hexagonal La2O3, (N_O–N_O) defect complex, charge +2, spin 1, on the O site with 6 La at a mean 2.73 Å and the O site with 4 La at a mean 2.39 Å, about Cs symmetry, nucleus: La with 6 O at 2.31 to 2.86 Å and 1 N at 2.70 Å, 2.7 Å from the atom with the most spin, mean of 2 alike by PBEsol on HSE06 geometries (remark: the isotropic part lacks core polarization) → ¹³⁹La isotropic hyperfine coupling constant 34.4 MHz, lanthanum-139 axial hyperfine parameter b (with A∥ = a + 2b) 7.55 MHz
periclase (MgO), N_O defect, charge +4, Cs symmetry, atom: the defect's N, with 2 O and 4 Mg as neighbours by r2SCAN → highest single-atom vibrational wavenumber with all other atoms frozen 774 cm^-1, single-atom vibrational frequency along the axis of intermediate stiffness with all other atoms frozen 634 cm^-1, Einstein wavenumber along the softest principal axis (all other atoms fixed) 585 cm^-1
baddeleyite-type HfO2, (Nb_Hf–F_O) defect complex, charge -1, spin 1/2, on the O site with 3 Hf at a mean 2.08 Å, about C1 symmetry, nucleus: Hf with 7 O at 2.04 to 2.29 Å, 3.31 Å from the atom with the most spin by r2SCAN on HSE06 geometries (remark: hardly checked against measurements for such a metal; this charge is never the stable one; the isotropic part lacks core polarization) → A_iso(¹⁷⁷Hf) 7.75 MHz, ¹⁷⁷Hf dipolar HFC A_dip (A∥ = A_iso + 2A_dip) 0.37 MHz
adsorbed Rh(C2H4)2(acac) on rhodium (111) carrying 11.4 Al adatoms/nm², 1.57 nm² cell, acac: acetylacetonate by RPBE//rev-vdW-DF2 (remark: the same calculation in rev-vdW-DF2 missed its lab check on clean surfaces; the surface itself rearranges; it may split as it lands; the layer has a lower arrangement that the search missed; the search may have missed a lower arrangement of the layer) → Ead (negative = bound) -2.31 eV
elementary step RuCl2(CO)3* → RuCl2(CO)2* + CO* on RuAl(110) with mixed Al/Ru termination by optB88-vdW//rev-vdW-DF2 (remark: the same calculation in rev-vdW-DF2 missed its lab check; the barrier may be too low, as DFT didn't follow the whole path; it probably has a faster way to split) → activation energy from the adsorbed reactant 0.28 eV, transition-state energy relative to the gas-phase reactant -4.38 eV
gaseous InCl2(NC4H8), name: dichloro(pyrrolidino)indium by G0W0@ωB97X-D3(BJ)//ωB97X-D3(BJ) (remark: not checked against measurements) → IE of occupied level 2, numbered from the top with degenerate levels merged 11.3 eV, IE of occupied level 3, numbered from the top with degenerate levels merged 11.6 eV, IE of occupied level 4, numbered from the top with degenerate levels merged 12.0 eV, IE of occupied level 5, numbered from the top with degenerate levels merged 12.1 eV, IE of occupied level 6, numbered from the top with degenerate levels merged 12.1 eV, IE of occupied level 7, numbered from the top with degenerate levels merged 12.4 eV
AlCl3* on Al/Ni-terminated NiAl(110) bearing 3.0 pre-adsorbed N,N′-dimethylacetamidinate (Me-amd) ligands per nm², 1.64 nm² cell, Me-amd: N,N'-dimethylacetamidinate by optB88-vdW//rev-vdW-DF2 (remark: the same calculation in rev-vdW-DF2 missed its lab check on clean surfaces; the clean surface's cell may differ in width) → adsorption energy difference from the bare surface (positive if weaker) 0.82 eV
gaseous W(vtms)(CO)4, name: tetracarbonyl(vinyltrimethylsilane)tungsten by ωB97X-D3(BJ) → shortest central atom–ligand distance d(W–C) 1.956 Å, longest W–C distance from the central atom to a ligand 2.351 Å, smallest ∠(C–W–C) 84 °, largest C–W–C bond angle 167 °, smallest C-W-vtms angle 94 degrees, largest C-W-vtms angle 174 degrees
2H-MoS2 (space group P6_3/mmc), (N_S–C_S) defect complex, 2H polytype, at the measured lattice, charge -1, C3v symmetry, atom: the defect's N, with 1 C and 3 Mo as neighbours by r2SCAN → highest single-atom vibrational wavenumber with all other atoms frozen 620 cm^-1, single-atom vibrational frequency along the axis of intermediate stiffness with all other atoms frozen 618 cm^-1, Einstein wavenumber along the softest principal axis (all other atoms fixed) 549 cm^-1
gaseous TiHCl, name: chlorohydridotitanium by binary-encounter-Bethe (BEB) theory on G0W0 levels//ωB97X-D3(BJ) (remark: not checked against measurements) → electron-impact total ionization cross section (TICS) at 70 eV 8.47 Å², electron-impact total ionization cross section (TICS) at 100 eV 8.09 Å², electron-impact total ionization cross section (TICS) at 200 eV 6.31 Å², electron-impact total ionization cross section (TICS) at 500 eV 3.68 Å², electron-impact total ionization cross section (TICS) at 1000 eV 2.23 Å²
reaction Ni(dmap)2* → Ni(CH3N(CH3)CHCH(CH3)O)(dmap)* + H* on Ni/Si-terminated NiSi(111), dmap: 1-dimethylamino-2-propoxide by RPBE//rev-vdW-DF2 (remark: this method puts whole depositions too far uphill) → reaction energy at infinite separation of the adsorbed species 0.56 eV
isolated W adatom on Al(111) under 1.5% biaxial tensile strain by transition-state theory on RPBE (remark: not checked against measurements; the prefactor is assumed, and may be tenfold off) → site-exchange rate per path with a top-layer atom, 25 °C 9.7e+10 s⁻¹, site-exchange rate per path with a top-layer atom, 100 °C 2.8e+11 s⁻¹